Simulation summary

In-Ga-O in the amorphous phase (In:Ga at. ratio 2:1), O atom (bonded to 3 In and 1 Ga; 3.99 Å from the defect) at an O vacancy (charge 0; the missing O was bonded to 4 In; nearest metals In at 1.8 Å, In at 1.9 Å, In at 2.4 Å, In at 2.5 Å and Ga at 3.5 Å)
functional: HSE06 on r²SCAN geometries
remark: such values missed their lab check; a learned potential made the glass
¹⁷O quadrupole coupling C_Q (eQV_zz/h): -3.10 MHz

an O vacancy near the interface of SiO2 on Si(001) (model 3), 0.9 Å into the Si from interface 1, total charge 0, reaction: Si-Si + H2 → Si-H + H-Si
functional: r²SCAN+rVV10
remark: one path at one site in one model; not checked against measurements
energy barrier from the initial state to the transition state: 1.48 eV
activation energy for the reverse reaction, Ea,r: 2.01 eV
energy difference between final and initial states, E_f − Ei: -0.53 eV

H2O* on Cl-precovered Mo(321), 7.2 Cl nm⁻², slab cell with a surface area of 1.11 nm²
functional: optB88-vdW//rev-vdW-DF2
remark: the same calculation in rev-vdW-DF2 missed its lab check on clean surfaces
E_ads (negative if bound): -0.69 eV
adsorption energy relative to that on the clean surface (positive = destabilized): 0.16 eV

oxygen interstitial close to the amorphous ZrO2/amorphous Al2O3 interface, z = 2.6 Å into a-Al2O3 (z = 0 at interface 2), bonding neighbors: q = +2, 2 Al + 1 O, and q = -2, 3 Al
functional: r²SCAN
remark: one site in one model; the defect moves or rebonds away from this site; not converged with the cell's size; its depth differs with its charge; the same calculation in HSE06 missed its lab check
E(0/-2) − EV, with EV of amorphous ZrO2: 1.14 eV

*Al(C2H5)3 decomposition to *Al(C2H5)2 + *C2H5 over the Al-terminated (110) facet of Al3Ta already covered by 5.0 I adatoms per nm², slab cell with a surface area of 1.4 nm²
functional: harmonic transition-state theory on optB88-vdW//rev-vdW-DF2
remark: the same calculation in rev-vdW-DF2 missed its lab check on clean surfaces' barriers; the saddle has no imaginary mode on a rigid slab; any barrier to entering the layer is left out; may be too fast, as any rise to the separated fragments isn't counted
log10(sr) at 300 °C, with sr the reactive sticking coefficient without blocking by the layer: -0.7

an N dangling bond (backed by two Si) with S in place of the N near the interface of Si3N4 on the polar faces of GaN, 2.7 Å into the amorphous Si3N4 from interface 1, the Ga face, (0001), of GaN against Si3N4
functional: HSE
remark: one site in one model; this method missed its lab check
isotropic hyperfine coupling constant A_iso of the 14N nucleus with the most spin density, charge state +1: 72.2 MHz

parallel bilayer van der Waals heterostructure of MgCl2 on PtSe2 undergoing interlayer sliding from AbC AbC to AbC BcA, site letters run upward, cations lowercase and anions uppercase, layers constrained to equal in-plane lattice constants
functional: optB86b-vdW
remark: not checked against measurements
in-plane lattice parameter a: 3.680 angstrom
change in the electrostatic potential rise from the vacuum below to the vacuum above: -71.9 mV
switchable 2D polarization (half the absolute change in out-of-plane dipole moment per unit area): 0.318 pC/m

interstitial B at the Σ5 (310)[001] STGB in CaF2-type NiSi2, 0.92 nm² per solute atom
functional: RPBE
remark: not checked against measurements; on the faces it's nearly two separate defects; the fracture surfaces are metastable; the cut leaves faces that lie above the crystal's plain ones
Rice-Wang change in work of separation per solute atom, solute left in its as-cleaved position (negative if embrittling): 0.19 eV